crystal  symmetry  system  functional  remark  result
F on O's site in amorphous In-Ga oxide (In:Ga = 3:1)  -  at an O site originally bonded to Ga at 1.91 Å, In at 2.20 Å, In at 2.21 Å, In at 2.33 Å  HISS  a learned potential made the glass; not checked against measurements; one site in one model; includes a lasting rearrangement of the glass  Fermi level, counted upwards from the conduction band minimum, at which the ion takes two electrons and parts into a neutral O vacancy and a distant ion (charge +1) 0.76 eV
monoclinic hafnia  P2_1/c, monoclinic  In_Hf-N_O, charge +1, spin 1/2, on the O site with 3 Hf at a mean 2.08 Å, about C1 symmetry, nucleus: N with 1 O at 1.39 Å and 2 Hf at 2.14 to 2.25 Å, part of the defect and with the most spin  DFT-HSE06  -  isotropic part of the nitrogen-14 hyperfine tensor 33.2 MHz; dipolar hyperfine coupling T of ¹⁴N (A∥ = A_iso + 2T) 40.5 MHz; ¹⁴N nuclear quadrupole coupling constant -7.14 MHz; η_Q 0.52; site spin magnetisation (Voronoi-cell integration) 0.785 electrons; atomic s spin population ρ_s (PAW sphere) 0.022 electrons
amorphous Si3N4 with 4.3 NH2 and 4.3 NH per nm²  -  F atom (in C4F5; bonded to C; F-C 1.31 Å; one of 2 alike) of reacted hexafluorobutadiene (split into C4F5 (on N) and F (on Si)), coverage 0.86 per nm²  r2SCAN ΔSCF on r2SCAN+rVV10 geometries  not checked against measurements; one small patch, and a learned potential made the glass; the surface is metastable, as it has a lower form; other products may be lower  shift in F 1s binding energy relative to F–C in gaseous C4F6 at 1.31 Å bond length -2.26 eV; initial-state part of the F 1s shift (relative to F bonded to C in gaseous C4F6, F-C 1.31 Å) -1.26 eV; final-state (screening) part of the F 1s shift (relative to F bonded to C in gaseous C4F6, F-C 1.31 Å) -1.00 eV
non-crystalline In–Ga–Zn oxide with [In]:[Ga]:[Zn] = 2:3:1  -  Ga atom (bonded to 4 O; 3.79 Å from the defect) at interstitial H (charge -1; as H on metal; nearest metals Ga at 1.6 Å, In at 2.0 Å, Zn at 3.0 Å, Ga at 3.1 Å and In at 3.5 Å)  HSE06 on r2SCAN geometries  such values missed their lab check; a learned potential made the glass; usually not the lowest form at this charge; includes a lasting rearrangement of the glass  gallium-71 quadrupolar coupling C_Q -14.5 MHz
the reaction CHC(O)O* → CHCO* + O* on Ir(100)  -  -  optB88-vdW//rev-vdW-DF2  not checked against measurements  energy of reaction with all species adsorbed separately 0.10 eV
non-crystalline In–Ga–Zn oxide with [In]:[Ga]:[Zn] = 2:1:2  -  O atom (bonded to 1 In, 1 Ga and 2 Zn; 2.79 Å from the defect) at interstitial H (charge -1; as H on metal; nearest metals In at 1.8 Å, In at 2.0 Å, Zn at 2.4 Å, Zn at 2.7 Å and In at 3.2 Å)  DFT-r2SCAN  such values missed their lab check; a learned potential made the glass; usually not the lowest form at this charge  nuclear quadrupole coupling constant C_Q of ¹⁷O -1.93 MHz; asymmetry parameter η of the electric field gradient tensor 0.51
a shorted capacitor of tetragonal (P4mm) PbZr0.5Ti0.5O3 (001) between Au(001) electrodes  -  16 cation planes thick, ending in (Zr,Ti)O2 below and PbO above, ordered alloy, fcc Au strained to fit the film, abrupt single-domain model, at the top electrode  PBEsol with a finer k-mesh on r2SCAN+rVV10 geometries  the same calculation in r2SCAN+rVV10 missed its lab check; sensitive to the k-mesh; includes any change in the interface's bonding  change in electron barrier height on polarisation reversal (pointing away from the electrode minus towards it) 1.27 eV
orthorhombic Hf0.5Zr0.5O2 between TiN(111) electrodes with 5.6 more O per nm²  -  N atom (bonded to 5 Ti at 1.96 to 2.11 Å; 2.2 Å from the defect's centre; 1.1 Å into the electrode from the electrode's outer plane that the polarization points towards) at a Ti vacancy (2.3 Å into the electrode from the electrode's outer plane that the polarization points towards) in a stack  LAK ΔSCF on r2SCAN geometries  atoms' shifts narrowly missed their lab check; one small model of the interface; the oxide has a head-to-head domain wall  N 1s chemical shift relative to the same atom in the absence of the defect -0.64 eV
In diffusion along the coincident-site Ir(111)/SiO2(0001) heterointerface (O-terminated α-quartz SiO2)  -  13:4 lattice match, 13.9° rotation, strains of -0.4% and -0.4% in SiO2  DFT-r2SCAN  this method missed its lab check; an idealized interface; metastable, as the host can rebuild around the defect  energy difference between the In interstitial or interstitialcy and the most stable state of In there 0.00 eV
non-crystalline In–Ga–Zn oxide with [In]:[Ga]:[Zn] = 1:3:2  -  O atom (bonded to 2 Ga and 1 Zn; 2.97 Å from the defect) at interstitial H (charge -1; as H on metal; nearest metals Zn at 1.8 Å, In at 2.0 Å, Zn at 2.0 Å, Ga at 3.1 Å and Zn at 3.6 Å)  DFT-r2SCAN  such values missed their lab check; a learned potential made the glass; usually not the lowest form at this charge; includes a lasting rearrangement of the glass  nuclear quadrupole coupling constant C_Q of ¹⁷O 5.72 MHz; asymmetry parameter η of the electric field gradient tensor 0.48
wurtzite aluminum nitride  P6_3mc, hexagonal  Hf_Al-Zr_Al, q = +1, S = 1/2, approximately C1 symmetry  DD-PBE0 on HSE06 geometries  -  integrated spin density summed over all Al sites 0.14 electrons; integrated spin density summed over all Hf sites 0.26 electrons; integrated spin density summed over all N sites 0.29 electrons; integrated spin density summed over all Zr sites 0.32 electrons
Si dangling bond (backed by three O) with added F near the interface of SiO2 on Si0.75Ge0.25(001) strained to Si  -  3.6 angstroms inside the SiO2 (amorphous) from interface 2  DFT-HSE06  one site in one model; the site was built around H, so may be tight; a lower structure may be missing; not checked against measurements  energy gain on capture of a free F atom (positive if bound) without change of the charge state 0 6.94 eV; binding energy with respect to free atomic fluorine (positive if favorable) for a Fermi level at the Si0.75Ge0.25 valence band edge 6.94 eV; binding energy relative to an isolated F atom with the Fermi level at midgap of Si0.75Ge0.25 (positive = bound) 6.94 eV; binding energy relative to an isolated F atom with the Fermi level at the conduction band minimum of Si0.75Ge0.25 (positive = bound) 6.94 eV